Relaxed structures from a DFT study of Mg on Zr's site next to Nb on Zr's site in ZrO2 (P21/c)

They can include metastable forms and reference structures, such as a clean host or a free molecule. Learned potentials proposed many of the starting structures, and made any amorphous part.

A periodic cell (MgNbO96Zr46, charge -1), relaxed in r2SCAN:
144
Lattice="-4.2817 -10.4501 -5.2588 4.2817 -10.4501 5.2588 -11.1779 5.2251 5.2588" pbc="T T T"
Zr -3.404 -10.246 -3.767
O -4.976 -9.108 -2.738
O -4.498 -11.788 -2.492
O -4.47 -6.58 -2.518
O -2.627 -14.798 -1.811
O -7.776 -9.552 -1.831
O -2.639 -9.58 -1.819
O -2.638 -4.366 -1.812
Zr -6.057 -10.672 -1.517
Zr -6.032 -5.431 -1.529
Zr -3.828 -13.282 -1.106
Zr -3.811 -8.064 -1.108
Zr -8.964 -8.05 -1.105
O -2.184 -17.431 -0.839
O -7.251 -12.182 -0.808
O -2.095 -12.189 -0.819
O -12.379 -6.968 -0.82
O -7.231 -6.952 -0.813
O -2.081 -6.974 -0.815
O -0.243 -19.629 -0.093
O -5.394 -14.408 -0.115
O -0.244 -14.404 -0.127
O -10.533 -9.182 -0.128
O -5.391 -9.181 -0.11
O -0.242 -9.186 -0.118
O -10.542 -3.958 -0.116
O -0.24 -3.964 -0.121
O -5.381 -3.947 -0.113
O -4.921 -11.723 0.129
O -10.057 -6.492 0.118
O -4.899 -6.489 0.118
O -3.065 -13.935 0.813
O -8.211 -8.715 0.811
O -3.063 -8.718 0.818
O -13.364 -3.505 0.81
O -8.213 -3.492 0.816
O -3.057 -3.485 0.827
Zr -1.322 -18.103 1.095
Zr -6.505 -12.853 1.111
Zr -1.335 -12.846 1.101
Zr -11.648 -7.617 1.095
Zr -6.485 -7.61 1.102
Zr -1.332 -7.632 1.104
Zr -11.659 -2.392 1.098
Zr -6.484 -2.395 1.1
Zr -1.322 -2.351 1.059
Zr -4.235 -15.464 1.527
Zr 0.894 -15.452 1.523
Zr -9.408 -10.234 1.526
Zr -4.264 -10.231 1.532
Zr 0.921 -10.25 1.517
Zr -9.409 -5.004 1.53
Zr -4.236 -4.995 1.524
Zr 0.916 -4.985 1.515
Zr -4.251 0.217 1.527
O -2.508 -16.551 1.806
O -7.679 -11.325 1.82
O -2.527 -11.326 1.815
O -12.817 -6.098 1.81
O -7.677 -6.101 1.817
O -2.48 -6.093 1.817
O -7.683 -0.878 1.811
O -2.533 -0.855 1.826
O -5.817 -14.331 2.515
O -0.67 -14.328 2.499
O -10.99 -9.113 2.512
O -5.831 -9.103 2.516
O -0.676 -9.098 2.528
O -10.98 -3.88 2.513
O -5.818 -3.882 2.513
O -0.658 -3.898 2.512
O -5.825 1.346 2.484
O -5.339 -17.017 2.748
O -0.198 -11.778 2.745
O -10.497 -6.573 2.747
O -5.343 -6.569 2.742
O -5.351 -1.341 2.746
O -10.505 -11.778 2.756
O -5.355 -11.793 2.757
O -0.151 -6.654 2.813
O -10.51 -1.34 2.755
O -8.64 -14.796 3.447
O -3.49 -14.799 3.446
O -8.655 -9.569 3.442
O -3.499 -9.571 3.441
O -3.49 -4.356 3.45
O -8.653 -4.347 3.447
O -8.661 0.894 3.433
O 1.589 -9.465 3.48
Zr -6.926 -15.896 3.732
Zr -12.086 -10.666 3.722
Zr -6.937 -10.679 3.749
Zr -1.777 -10.673 3.72
Zr -1.757 -5.453 3.742
Zr -12.089 -5.446 3.722
Zr -6.923 -5.45 3.735
Zr -12.078 -0.217 3.737
Zr -6.948 -0.213 3.725
Nb 0.504 -8.112 4.129
Zr -9.887 2.453 4.141
Zr -9.884 -13.327 4.156
Zr -4.689 -13.285 4.158
Zr 0.541 -13.239 4.168
Zr -9.836 -8.057 4.158
Zr -4.7 -8.06 4.163
Zr -9.841 -2.831 4.16
Zr -4.689 -2.842 4.165
O -2.962 -12.187 4.442
O -8.114 -6.96 4.445
O -2.963 -6.957 4.443
O -8.118 -1.731 4.442
O -8.134 -12.182 4.452
O 2.206 -12.173 4.466
O -6.262 -9.185 5.149
O -1.047 -9.135 5.077
O -6.273 -3.96 5.139
O -10.997 -11.717 5.361
O -5.79 -11.724 5.383
O -0.649 -11.69 5.378
O -10.948 -6.492 5.371
O -5.789 -6.493 5.366
O -0.621 -6.496 5.376
O -10.942 -1.269 5.398
O -5.788 -1.27 5.379
O -10.852 3.89 5.449
O 1.173 -8.672 6.026
O -9.104 -8.708 6.082
O -3.915 -8.726 6.058
O -9.098 -3.476 6.08
O -3.942 -3.493 6.075
O -9.068 1.712 6.068
Zr -7.383 -7.567 6.406
Zr -2.208 -7.594 6.357
Zr -7.352 -2.4 6.376
Zr -5.133 -10.214 6.792
Zr -5.168 -5.019 6.819
O -8.561 -11.33 7.073
O -8.578 -6.079 7.059
O -3.385 -6.095 7.071
O -8.549 -0.88 7.083
O -6.723 -9.104 7.774
O -6.682 -3.845 7.762
O -6.189 -6.57 7.978
Mg -7.828 -5.392 8.937

A periodic cell (MgNbO96Zr46, charge -2, net moment 1 μB), relaxed in r2SCAN:
144
Lattice="-4.2817 -10.4501 -5.2588 4.2817 -10.4501 5.2588 -11.1779 5.2251 5.2588" pbc="T T T"
Zr -3.396 -10.253 -3.757
O -4.963 -9.116 -2.73
O -4.488 -11.781 -2.48
O -4.472 -6.584 -2.516
O -2.628 -14.798 -1.81
O -7.786 -9.57 -1.81
O -2.622 -9.579 -1.809
O -2.634 -4.377 -1.809
Zr -6.057 -10.675 -1.515
Zr -6.031 -5.435 -1.535
Zr -3.815 -13.28 -1.1
Zr -8.968 -8.054 -1.101
Zr -3.809 -8.071 -1.107
O -2.08 -17.436 -0.832
O -7.253 -12.188 -0.805
O -2.082 -12.179 -0.806
O -12.382 -6.97 -0.822
O -7.232 -6.959 -0.82
O -2.077 -6.981 -0.818
O -0.23 -19.645 -0.09
O -5.39 -14.4 -0.12
O -0.247 -14.405 -0.121
O -10.537 -9.188 -0.118
O -5.397 -9.182 -0.11
O -0.221 -9.19 -0.091
O -10.538 -3.964 -0.116
O -5.387 -3.952 -0.116
O -0.239 -3.975 -0.117
O -4.924 -11.72 0.133
O -10.06 -6.496 0.117
O -4.905 -6.492 0.112
O -3.055 -13.929 0.817
O -8.216 -8.709 0.819
O -3.074 -8.716 0.821
O -13.353 -3.515 0.812
O -8.217 -3.487 0.819
O -3.059 -3.487 0.825
Zr -1.318 -18.11 1.084
Zr -6.505 -12.854 1.11
Zr -1.307 -12.814 1.111
Zr -11.653 -7.62 1.099
Zr -6.485 -7.614 1.099
Zr -1.33 -7.628 1.108
Zr -11.655 -2.396 1.096
Zr -6.483 -2.391 1.099
Zr -1.324 -2.349 1.064
Zr -4.229 -15.454 1.522
Zr 0.897 -15.456 1.524
Zr -9.412 -10.233 1.531
Zr -4.26 -10.232 1.54
Zr -9.407 -5.007 1.527
Zr -4.248 -4.993 1.515
Zr 0.902 -4.993 1.518
Zr -4.255 0.224 1.529
Nb 0.931 -10.2 1.577
O -2.508 -16.551 1.802
O -7.679 -11.324 1.815
O -2.542 -11.336 1.826
O -12.808 -6.101 1.824
O -7.671 -6.094 1.802
O -2.52 -6.098 1.807
O -7.681 -0.869 1.809
O -2.534 -0.87 1.835
O -5.816 -14.333 2.512
O -0.664 -14.324 2.502
O -10.983 -9.103 2.513
O -5.837 -9.104 2.515
O -0.742 -9.106 2.522
O -10.979 -3.881 2.521
O -5.827 -3.881 2.513
O -0.665 -3.875 2.511
O -5.831 1.35 2.514
O -5.339 -17.019 2.745
O -0.191 -11.779 2.746
O -10.489 -6.567 2.749
O -5.348 -6.571 2.74
O -0.198 -6.573 2.742
O -10.502 -1.344 2.748
O -10.504 -11.782 2.754
O -5.361 -11.797 2.758
O -5.359 -1.343 2.752
O -8.64 -14.798 3.447
O -3.492 -14.802 3.447
O -8.66 -9.582 3.444
O 1.553 -9.602 3.384
O -8.649 -4.355 3.438
O -3.501 -4.349 3.444
O -8.666 0.888 3.442
O -3.516 -9.582 3.455
Zr -6.927 -15.9 3.727
Zr -12.079 -10.677 3.736
Zr -6.94 -10.68 3.75
Zr -1.762 -10.666 3.727
Zr -6.924 -5.453 3.734
Zr -12.068 -5.445 3.744
Zr -1.769 -5.441 3.725
Zr -12.073 -0.223 3.735
Zr -6.951 -0.213 3.73
Zr 0.464 -8.079 4.135
Zr -9.894 2.454 4.147
Zr -9.887 -13.332 4.161
Zr -4.684 -13.283 4.159
Zr 0.545 -13.239 4.164
Zr -9.839 -8.054 4.165
Zr -4.702 -8.06 4.164
Zr -9.842 -2.839 4.157
Zr -4.696 -2.84 4.167
O -8.125 -12.194 4.448
O -2.961 -12.189 4.447
O -8.093 -6.988 4.416
O -2.96 -6.963 4.436
O -8.116 -1.745 4.441
O 2.23 -12.2 4.452
O -6.263 -9.194 5.147
O -1.122 -9.179 5.149
O -6.272 -3.962 5.139
O -10.941 -11.719 5.375
O -5.787 -11.726 5.382
O -0.632 -11.711 5.38
O -10.907 -6.487 5.379
O -5.784 -6.491 5.365
O -0.638 -6.48 5.375
O -10.933 -1.276 5.378
O -5.793 -1.274 5.384
O -10.837 3.873 5.471
O -9.093 -8.736 6.069
O -3.938 -8.706 6.075
O 1.209 -8.715 6.066
O -9.099 -3.506 6.062
O -3.944 -3.495 6.077
O -9.065 1.711 6.07
Zr -7.393 -7.565 6.399
Zr -2.209 -7.606 6.358
Zr -7.359 -2.403 6.379
Zr -5.137 -10.213 6.794
Zr -5.172 -5.023 6.821
O -8.615 -6.11 6.989
O -8.552 -11.338 7.075
O -3.391 -6.095 7.072
O -8.556 -0.888 7.079
O -6.723 -9.104 7.778
O -6.687 -3.846 7.762
O -6.21 -6.563 7.986
Mg -7.868 -5.387 8.894

A periodic cell (MgNbO96Zr46, charge -3, net moment 2 μB), relaxed in r2SCAN:
144
Lattice="-4.2817 -10.4501 -5.2588 4.2817 -10.4501 5.2588 -11.1779 5.2251 5.2588" pbc="T T T"
Zr -3.398 -10.249 -3.756
O -4.968 -9.118 -2.73
O -4.494 -11.779 -2.481
O -4.473 -6.588 -2.514
O -2.627 -14.784 -1.815
O -7.791 -9.574 -1.804
O -2.627 -9.575 -1.814
O -2.631 -4.374 -1.812
Zr -6.059 -10.673 -1.515
Zr -6.03 -5.435 -1.535
Zr -3.822 -13.279 -1.102
Zr -8.969 -8.053 -1.1
Zr -3.806 -8.071 -1.102
O -2.084 -17.402 -0.81
O -7.252 -12.191 -0.809
O -2.114 -12.161 -0.802
O -12.38 -6.965 -0.825
O -7.233 -6.962 -0.821
O -2.09 -6.969 -0.812
O -0.227 -19.639 -0.087
O -5.396 -14.397 -0.122
O -0.252 -14.418 -0.122
O -10.54 -9.183 -0.116
O -5.403 -9.181 -0.111
O -0.28 -9.169 -0.111
O -10.535 -3.964 -0.118
O -5.386 -3.95 -0.117
O -0.24 -3.972 -0.117
O -4.931 -11.716 0.135
O -10.056 -6.494 0.109
O -4.91 -6.489 0.113
O -3.06 -13.935 0.814
O -8.221 -8.707 0.823
O -3.086 -8.712 0.826
O -13.346 -3.52 0.811
O -8.215 -3.484 0.82
O -3.059 -3.488 0.825
Zr -1.318 -18.105 1.085
Zr -6.507 -12.855 1.109
Zr -1.31 -12.812 1.103
Zr -11.652 -7.617 1.096
Zr -6.485 -7.616 1.1
Zr -1.312 -7.641 1.114
Zr -11.648 -2.399 1.104
Zr -6.483 -2.389 1.099
Zr -1.325 -2.345 1.06
Zr -4.231 -15.455 1.52
Zr 0.898 -15.456 1.521
Zr -9.417 -10.238 1.534
Zr -4.26 -10.231 1.544
Zr -9.404 -5.008 1.525
Zr -4.242 -4.996 1.518
Zr 0.902 -4.991 1.518
Zr -4.257 0.228 1.527
Nb 0.868 -10.217 1.571
O -2.512 -16.551 1.812
O -7.679 -11.324 1.81
O -2.556 -11.34 1.833
O -12.811 -6.103 1.826
O -7.665 -6.092 1.796
O -2.519 -6.099 1.811
O -7.676 -0.859 1.802
O -2.537 -0.868 1.833
O -5.815 -14.334 2.51
O -0.668 -14.341 2.498
O -10.98 -9.092 2.513
O -5.845 -9.103 2.515
O -10.972 -3.888 2.518
O -5.823 -3.88 2.511
O -0.67 -3.872 2.509
O -5.83 1.356 2.519
O -0.811 -9.097 2.557
O -5.339 -17.02 2.745
O -0.213 -11.812 2.749
O -10.481 -6.563 2.729
O -5.346 -6.574 2.741
O -0.185 -6.562 2.738
O -5.357 -1.342 2.749
O -10.501 -11.777 2.762
O -5.368 -11.802 2.76
O -10.499 -1.347 2.751
O -8.634 -14.794 3.446
O -8.662 -9.594 3.446
O 1.582 -9.543 3.403
O -8.636 -4.357 3.429
O -3.501 -4.352 3.447
O -8.665 0.893 3.442
O -3.494 -14.804 3.452
O -3.536 -9.598 3.47
Zr -6.925 -15.898 3.723
Zr -12.081 -10.676 3.737
Zr -1.759 -10.664 3.728
Zr -6.923 -5.457 3.735
Zr -12.065 -5.448 3.743
Zr -1.766 -5.448 3.723
Zr -12.069 -0.23 3.738
Zr -6.947 -0.21 3.73
Zr -6.943 -10.681 3.751
Zr 0.476 -8.093 4.126
Zr -9.896 2.456 4.146
Zr -9.886 -13.328 4.161
Zr -4.683 -13.281 4.16
Zr 0.542 -13.242 4.159
Zr -4.706 -8.065 4.168
Zr -9.847 -8.049 4.16
Zr -9.829 -2.86 4.185
Zr -4.699 -2.838 4.167
O -8.089 -6.998 4.403
O -2.963 -6.968 4.435
O -8.108 -1.732 4.422
O -8.12 -12.198 4.451
O -2.963 -12.194 4.451
O 2.224 -12.194 4.454
O -6.259 -9.204 5.146
O -6.266 -3.963 5.134
O -1.124 -9.183 5.166
O -10.935 -6.539 5.324
O -10.93 -11.725 5.38
O -5.785 -11.731 5.387
O -0.632 -11.711 5.382
O -5.784 -6.491 5.366
O -0.649 -6.469 5.379
O -10.933 -1.269 5.377
O -5.785 -1.267 5.377
O -10.836 3.873 5.476
O -9.099 -8.736 6.066
O -3.942 -8.7 6.083
O 1.207 -8.706 6.082
O -3.944 -3.493 6.077
O -9.085 -3.445 6.053
O -9.067 1.72 6.067
Zr -7.405 -7.55 6.405
Zr -2.207 -7.606 6.356
Zr -7.382 -2.411 6.371
Zr -5.141 -10.213 6.798
Zr -5.175 -5.022 6.821
O -8.595 -6.107 6.99
O -8.549 -11.343 7.077
O -3.388 -6.09 7.069
O -8.541 -0.855 7.075
O -6.724 -9.102 7.782
O -6.678 -3.843 7.762
O -6.193 -6.56 7.991
Mg -7.888 -5.372 8.868
